First-principles data

| Formula | Space group | Functional | Lowest zone-centre optic mode frequency (negative when imaginary) [cm^-1] |
|---|---|---|---|
| ScZrS | P4/nmm | MACE-MPA-0 (machine-learned potential) | 90.01 |
| AuNi₂PtSc₄ | R3̄m | GGA-PBEsol | 51.63 |